Computed values

When the reaction O-AlMeCl* + OH → O-AlCl(OH)* + Me (ligand's substitution by a radical; following O-H* + AlMe2Cl → O-AlMeCl* + CH4; the grafted Al is bonded to one O and one OH of the surface) on α-cristobalite SiO2(101) with 4.9 single silanols per nm² (1.63 nm² cell) is calculated with r2SCAN+rVV10 (remark: the surface has already gained unpaired spins), the zero-point vibrational energy (ZPVE) correction to the adsorption energy of the reactant before it reacts is 0.04 eV.